{"compound": "an extra Ru atom in amorphous Ga2O3", "system": "charge +3, Fermi level at mid-gap, mean over cells' lowest sites", "method": "HSE06 on r²SCAN geometries", "remark": "not checked against measurements; a learned potential made the glass", "solution energy (against a free Ru atom) [eV]": -6.27}
{"compound": "monoclinic HfO2(-111) hydroxylated to 2.3 bridged and 2.3 terminal OH groups/nm²", "system": "surface Hf atom (bonded to 6 O, and to O of the adsorbate; 1.6 Å below the adsorbate-free surface's top heavy atom; one of 2 alike) beside the adsorbed product of the step O-H* + Hf(OiPr)4 → O-Hf(OiPr)3* + iPrOH, at a coverage of 0.76/nm²", "method": "HSE06 ΔSCF on r²SCAN+rVV10 geometries", "remark": "its lab check passed, but had no case like this; its calibration, in a metal, may not carry over; the product may have lower forms; less sure for a transition metal in a compound", "core-level Hf 4f7/2 binding energy (from the vacuum level of the adsorbate-free surface, calibrated to one measured line) [eV]": 21.48}
{"compound": "Cl-terminated Si(100)-(2×1), one Cl per dimer atom", "system": "etch step (*Si)SiCl3 + HCl(g) → *SiH + SiCl4(g) (HCl breaking the last Si-Si back bond; once the site has reacted with 2 HCl), 1.18 nm² surface cell", "method": "r²SCAN+rVV10", "remark": "not checked against measurements; includes the strain of a crowded layer; other bonds change too", "reaction energy (from the separated reactants to the separated products) [eV]": -1.56, "reaction energy (from the separated reactants to the adsorbed products, before desorption) [eV]": -1.95, "desorption energy of the gaseous product [eV]": 0.38}
{"compound": "dissociation of adsorbed NH3 into adsorbed NH2 and H on C2H5-precovered Ru(10-15) (5.9 C2H5 per nm²)", "system": "surface cell area 1.35 nm²", "method": "harmonic transition-state theory on r²SCAN+rVV10//rev-vdW-DF2", "remark": "the same calculation in rev-vdW-DF2 missed its lab check on clean surfaces' barriers; the layer has a lower arrangement that the search missed; the layer rearranges into a higher form than its reference, and a lower one may exist; the search may have missed a lower arrangement of the layer; any barrier to entering the layer is left out", "log10 of the reaction probability per collision from the gas (300 °C, if the layer doesn't block it)": -2.2}
{"compound": "a-In-Zn-O with an In:Zn atomic ratio of 1:5", "method": "DFT-r2SCAN", "remark": "a learned potential made the glass; this method's gaps are too narrow, to judge by measurements; larger cells give narrower gaps", "computed gap with tail states [eV]": 0.92}
{"compound": "NiSi2 (nickel silicide)", "space_group": "Fm-3m", "system": "vacancy–phosphorus defect pair (v_Si–P_Si), at the lowest point of the migration energy curve", "method": "RPBE", "remark": "not checked against measurements", "relaxation volume [Å³]": -8.9}
{"compound": "Ge-substituted rutile TiO2 (1 Ge_Ti per 8-f.u. cell)", "system": "epitaxial (110) film fully strained on a MoO2 substrate, monoclinic Cm, parent rutile axes a ≤ b, monodomain, 0 K, strain held fixed", "method": "DFT (LDA)", "remark": "the same calculation in r2SCAN+rVV10 missed its lab check; for one orientation of the dopants; the cell is polar, so this may be a frozen ferroelectric's response; undoped rutile TiO2 comes out much too soft", "lowest principal static permittivity": 38.3, "middle principal static permittivity": 54.7, "highest principal static permittivity": 76.3}
{"compound": "TaN (tantalum nitride)", "space_group": "P-6m2", "system": "V_N–B complex, B–Ta coordination number 6, E_f(V_N) included, reference states: rhombohedral α-B and elemental N", "method": "r²SCAN+rVV10 on rescaled r²SCAN geometries", "remark": "not checked against measurements", "solution energy (without zero-point energy) [eV]": 3.16}
{"compound": "N2O on the bare Cu2O(111) surface", "system": "intact molecule, surface coverage 0.81 nm^-2", "method": "r²SCAN+rVV10", "remark": "distant slab atoms move, so it may depend on the cell's size; the surface is metastable, as it has a lower form", "adsorption energy (negative if bound) [eV]": -0.77}
{"compound": "Ir adatom on Rh(2 ML)/Ir(111), pseudomorphic", "method": "transition-state theory on RPBE with PBEsol's prefactor", "remark": "not checked against measurements; functionals disagree on its spin; the added element's arrangement is assumed", "rate per path of hopping in the easiest direction (25 °C) [s⁻¹]": 1.4e+07, "rate per path of hopping in the easiest direction (100 °C) [s⁻¹]": 1.6e+08, "rate per path of hopping in the easiest direction (250 °C) [s⁻¹]": 2.5e+09, "rate per path of hopping in the easiest direction (400 °C) [s⁻¹]": 1.2e+10}
{"compound": "c-BN", "system": "antimony on the boron site (Sb_B)", "method": "DFT-r2SCAN", "Bader charge of the Sb atom (defect charge +2) [e]": 2.64, "Bader charge of the Sb atom (defect charge +1) [e]": 2.23, "Bader charge of the Sb atom (defect charge 0) [e]": 1.92}
{"compound": "an isolated pair of neutral Br and Tl atoms", "system": "lowest electronic state found, relative to the separate atoms", "method": "scalar-relativistic Hartree-Fock", "remark": "not checked against measurements", "interaction energy (0.8 Å apart) [eV]": 643.8, "interaction energy (0.9 Å apart) [eV]": 397.5, "interaction energy (1 Å apart) [eV]": 248.7}
{"compound": "C", "space_group": "P63/mmc", "system": "graphitic structure, in tension along [2-1-10], other stresses relaxed", "method": "r²SCAN+rVV10", "strain energy (at 15% tensile strain) [meV/atom]": 492.8, "strain energy (at 17.5% tensile strain) [meV/atom]": 635.8, "strain energy (at 18.8% tensile strain) [meV/atom]": 710.3, "strain energy (at 19.4% tensile strain) [meV/atom]": 748.4, "strain energy (at 20% tensile strain) [meV/atom]": 786.0, "strain energy (at 22.5% tensile strain) [meV/atom]": 941.0}
{"compound": "gas-phase reaction MoO2I → MoOI + O", "method": "a collision-limit estimate on r²SCAN-D4//PBE0-D3(BJ) with Lindemann falloff", "remark": "not checked against measurements", "log10 of an upper bound on the rate constant in s⁻¹ (300 °C, in 100 Pa of N2)": -43.0}
{"compound": "polar orthorhombic (Pca21) Hf0.5Zr0.5O2 with Gd on 6.25% of the cation sites and compensating vacancies on 1.56% of the O sites", "system": "stress-free, one quasi-random Hf15Zr15Gd2O63 cell", "method": "r²SCAN+rVV10", "effective coordination number of Gd": 6.4, "mean bond length of Gd [Å]": 2.294, "effective coordination number of Hf": 6.7, "mean bond length of Hf [Å]": 2.132, "effective coordination number of Zr": 6.6, "mean bond length of Zr [Å]": 2.142}
{"compound": "gas-phase abstraction Pt(CH3)3Cp + H → Pt(CH2)(CH3)2Cp + H2", "method": "PW6B95-D3(BJ)//ωB97X-D3(BJ)", "remark": "the same calculation in ωB97M-V missed its lab check on transition metals' reaction enthalpies", "reaction enthalpy at 298 K [kJ/mol]": -17.1}
{"compound": "bare bixbyite In2O3(111)", "system": "reaction InCl3(N2H4)* + N2H4(g) → InCl3(N2H4)2* at a top In atom (originally bonded to 5 O), 1.78 nm² cell", "method": "r²SCAN+rVV10", "remark": "not checked against measurements; a state may be metastable", "reaction energy of the ligand's uptake [eV]": -1.41}
{"compound": "rhodium thermal ALD on Rh(111), precursor RhH(PF3)4, second reactant O2, third reactant CH3OH", "system": "doses: 10 Pa for 2 s then 100 Pa for 10 s then 100 Pa for 10 s, with 5 s purges", "method": "a mean-field microkinetic model on r²SCAN+rVV10//rev-vdW-DF2 (worse than guessing on published processes)", "remark": "this model missed its lab check; the slab's lower magnetic state isn't used; self-limited growth; the precursor alone deposits more if its residues can form a compound; growth that counts as self-limited may still rise with the dose", "net Rh growth per cycle (400 °C) [atoms/nm²]": 4.6}
{"compound": "anatase (TiO2)", "system": "copper on the titanium site (Cu_Ti), charge +1, spin 2, about Cs symmetry, nucleus: O with 2 Ti at 1.91 to 1.93 Å and 1 Cu at 1.94 Å, 1.94 Å from the atom with the most spin", "method": "DFT-HSE06", "remark": "a lower, rearranged state exists", "principal ¹⁷O hyperfine value (smallest in size) [MHz]": -10.8, "principal ¹⁷O hyperfine value (middle in size) [MHz]": -11.7, "principal ¹⁷O hyperfine value (largest in size) [MHz]": -26.7, "core-polarization part of the isotropic ¹⁷O hyperfine coupling [MHz]": 4.47}
{"compound": "fluorinated m-ZrO2(-111), F areal density 18.0 × 10¹⁴ cm⁻²", "system": "ligand transfer F* + TiCl4 → Cl* + TiFCl3, which hands Cl to a top Zr atom (originally bonded to 5 F and 3 O), 1.33 nm² surface cell", "method": "rev-vdW-DF2//r²SCAN+rVV10", "remark": "r2SCAN+rVV10 missed its lab check on barriers; a higher saddle may lie on the way; a lower path may exist; other bonds change too; the product has a lower form; the starting site has a lower form; the surface is metastable, as it has a lower form", "overall barrier (largest rise from any state to a later one, desorption included) [eV]": 1.48}
{"compound": "beta-Si3N4", "space_group": "P63/m", "system": "Re on Si's site, in its lowest form at each charge", "method": "DFT-r2SCAN", "remark": "not checked against measurements", "transition level above valence band (+1/0) [eV]": 1.71, "pressure coefficient of the transition level's height above the valence band (+1/0) [meV/GPa]": 4, "pressure coefficient of the transition level's depth below the conduction band (+1/0) [meV/GPa]": 11}
{"compound": "CH3CH(CH3)NH2 on Al/Ni-terminated NiAl(110)", "method": "rev-vdW-DF2", "zero-point energy change on adsorption [eV]": 0.06, "net Bader charge on the adsorbate [e]": -0.09, "work function change on adsorption (one adsorbate per 0.94 nm²) [eV]": -1.16, "highest harmonic wavenumber of the adsorbate [cm-1]": 3342}
{"compound": "free pair of neutral scandium and xenon atoms", "system": "pair energy minus the sum of the isolated-atom energies, lowest state found", "method": "scalar-relativistic CCSD(T)", "remark": "not checked against measurements", "interaction energy (0.9 Å apart) [eV]": 282.0, "interaction energy (1 Å apart) [eV]": 194.9, "interaction energy (1.1 Å apart) [eV]": 133.6, "interaction energy (1.2 Å apart) [eV]": 92.79, "interaction energy (1.3 Å apart) [eV]": 66.06, "interaction energy (1.4 Å apart) [eV]": 47.52}
{"compound": "amorphous SiO2 with 4.1 OH/nm²", "system": "reaction [C11H19O2]* + Ru(tmm)(CO)3 → [C11H19O2]Ru(tmm)(CO)2* + CO (Ru(tmm)(CO)3 = tricarbonyl(trimethylenemethane)ruthenium) at a full inhibitor layer of 2,2,6,6-tetramethyl-3,5-heptanedione (enol) (bound by Hthd + OH* → C11H19O2* + H2O; 1.4 per nm²), less one molecule per cell,, 1.45 nm² periodic slab, gas held at 10 Pa", "method": "transition-state theory on optB88-vdW//r²SCAN+rVV10", "remark": "not checked against measurements; from a constrained structure, not a true saddle; one patch of a glass that a learned potential made; the final products' energy is unknown; the slab has a lower form; with estimated vibrations", "log10 of the net rate per site in s⁻¹, ignoring competing reactions (150 °C)": -39.9, "log10 of the net rate per site in s⁻¹, ignoring competing reactions (250 °C)": -32.5, "log10 of the net rate per site in s⁻¹, ignoring competing reactions (350 °C)": -27.5}
{"compound": "bare TiN(100) against amorphous SiO2 terminated by 4.1 OH per nm²", "system": "initial uptake of bis(ethylbenzene)molybdenum after the inhibitor trimethoxy(propyl)silane (100 Pa; a full layer wherever it stays), 10 Pa precursor partial pressure", "method": "transition-state theory on optB88-vdW//r²SCAN+rVV10 (no better than guessing on published processes)", "remark": "r2SCAN+rVV10 missed its lab check on sticking probabilities; first steps on ideal surfaces, not a film's selectivity; one patch of a glass that a learned potential made; the slab has a lower form; this approach missed its lab check on selectivity; uptake on SiO2 is rough; uptake on TiN(100) may be too high", "log10 of the uptake rate on TiN(100) over that on SiO2 (250 °C)": 20.6, "log10 of the uptake rate on TiN(100) over that on SiO2 (350 °C)": 17.3}
{"compound": "one Au atom on freestanding single-layer h-BN with an isolated B monovacancy", "system": "landing site, 71 atoms in the sheet supercell", "method": "HSE06+rVV10 on r²SCAN+rVV10 geometries", "highest filled level relative to the vacuum (on the atom's side) [eV]": -6.06, "lowest empty level relative to the vacuum (on the atom's side) [eV]": -3.62}
{"compound": "amorphous indium gallium zinc oxide with an atomic ratio of In:Ga:Zn = 5:1:6", "system": "30 In atoms, defect-free, melt-quenched sample 1", "method": "DFT-r2SCAN", "remark": "not checked against measurements; a learned potential made the glass", "mean initial-state In 1s binding-energy shift (of the 13 bonded to 5 O, relative to the mean of all) [eV]": 0.11, "mean initial-state In 1s binding-energy shift (of the 15 bonded to 6 O, relative to the mean of all) [eV]": -0.10}
{"compound": "MnCl2(10-14) slab", "system": "reaction Mn(acac)* + Cl* + Hacac(g) → Mn(acac)2* + HCl(g) at a top Mn atom (originally bonded to 5 Cl), 1.58 nm² surface cell", "method": "RPBE//r²SCAN+rVV10", "remark": "not checked against measurements", "reaction energy of the ligand's uptake [eV]": 1.01}
{"compound": "Br* + SiH4* → HBr* + SiH3* on Si-terminated tetragonal MoSi2(112)", "method": "rev-vdW-DF2", "remark": "not checked against measurements", "reaction energy (each species adsorbed separately) [eV]": 0.71}
{"compound": "reaction TiCpCl3(g) + 3 Al(CH3)3(g) → TiAl(s) + AlCp(g) + AlCl3(g) + 9/4 C2H4(g) + 9/2 CH4(g)", "method": "rev-vdW-DF2", "remark": "this method missed its lab check, putting depositions too far uphill", "electronic reaction energy [eV]": 1.02, "reaction free energy with each gas at 1 bar (200 °C) [eV]": -1.16, "reaction free energy with each gas at 1 bar (300 °C) [eV]": -1.60, "reaction free energy with each gas at 1 bar (400 °C) [eV]": -2.02}
{"compound": "ZB GaAs", "system": "bismuth on the gallium site (Bi_Ga), charge state q = 0", "method": "PBEsol (partly with r²SCAN force constants) + T-matrix and Boltzmann transport", "remark": "the same calculation in r2SCAN missed its lab check; from a small supercell, whose images affect the defect strongly", "lattice thermal conductivity at 300 K (1e17 defects/cm³) [W/(m K)]": 35.8, "lattice thermal conductivity at 300 K (1e18 defects/cm³) [W/(m K)]": 34.4, "lattice thermal conductivity at 300 K (1e19 defects/cm³) [W/(m K)]": 28.4, "lattice thermal conductivity at 300 K (1e20 defects/cm³) [W/(m K)]": 16.5, "lattice thermal conductivity at 300 K (1e21 defects/cm³) [W/(m K)]": 6.34}
{"compound": "gas-phase DI channel e⁻ + TaOBr → 2e⁻ + TaO⁺ + Br", "method": "r²SCAN-D4//ωB97X-D3(BJ)", "remark": "not checked against measurements; a ground state's spin is unsure", "thermochemical threshold energy at 0 K [eV]": 11.81}